{"compound": "Mg2 O4 Pd1", "space_group": "Cmmm, #65", "method": "DFT-PBEsol", "lowest Γ-point phonon frequency excluding acoustic modes (imaginary reported as negative) [cm⁻¹]": 167.4, "mean clamped-ion dielectric constant": 4.839, "n∞ (orientational average)": 2.200}